DFT results

compound	space group	theory	atomic volume [Å³ per atom]
K$_{2}$Cu$_{3}$GaTe$_{4}$	C222	r2SCAN meta-GGA	26.9
Rb$_{2}$BaCl$_{4}$	I$\bar{4}$2d	DFT (PBE)	32.6